Calculated properties

With r2SCAN ΔSCF on r2SCAN+rVV10 geometries, we obtain for a surface Zn atom (bonded to 4 O; 2.6 Å below the adsorbate-free surface's top heavy atom) beside intact adsorbed ZrCl4 on amorphous InGaZnO4 with 6.9 OH groups/nm² (at a coverage of 0.86/nm²) (remark: its lab check passed, but had no case like this; one small patch, and a learned potential made the glass; the surface is metastable, as it has a lower form; its calibration, in a metal, may not carry over; a bond of the surface opens) a core-level Zn 2p3/2 binding energy (from the vacuum level of the adsorbate-free surface, calibrated to one measured line) of 1025.71 eV. With PBEsol ΔSCF on r2SCAN+rVV10 geometries, we obtain for a surface Zn atom (bonded to 3 O, and to N of the adsorbate; 0.1 Å below the adsorbate-free surface's top heavy atom; one of 2 alike) beside the adsorbed product of the step Hf(NEtMe)4 → Hf(NEtMe)3* + NEtMe* on bare (10-10) facet of hexagonal wurtzite ZnO (at a coverage of 0.75/nm²) (remark: its lab check passed, but had no case like this; its calibration, in a metal, may not carry over; the product may have lower forms) a core-level Zn 2p3/2 binding energy (from the vacuum level of the adsorbate-free surface, calibrated to one measured line) of 1026.36 eV.